Computed values

dissociation of adsorbed Si2H6 into adsorbed SiH3SiH2 and H on Si-precovered Ru(0001) (11.8 Si atoms per nm²), surface cell area 1.02 nm²; harmonic transition-state theory on RPBE//rev-vdW-DF2 (remark: the surface itself rearranges; the layer rearranges into a lower form than its reference; the layer has a lower arrangement that the search missed); log10 k_b (s⁻¹ per site, unit coverages) at 300 °C -1.7
ALD surface step H2* + F* → HF* + H* on Mo(110) with 10.7 nm⁻² of preadsorbed F, surface cell area 1.12 nm²; harmonic transition-state theory on rev-vdW-DF2 (remark: this method missed its lab check on clean surfaces' barriers; an adsorbed state may be short-lived; the layer has a lower arrangement that the search missed); log10 k_b (s⁻¹ per site, unit coverages) at 300 °C 7.8
formation of 2 H* from surface-bound H2 on the (111) facet of Rh with 2.5 Cp rings per nm² already adsorbed, surface cell area 1.57 nm²; harmonic transition-state theory on r2SCAN+rVV10//rev-vdW-DF2 (remark: the same calculation in rev-vdW-DF2 missed its lab check on clean surfaces' barriers; the slab's lower magnetic state isn't used); log10 k_b (s⁻¹ per site, unit coverages) at 300 °C 7.2; log10 of the reactive sticking probability at 300 °C, assuming no blocking by the layer 0.0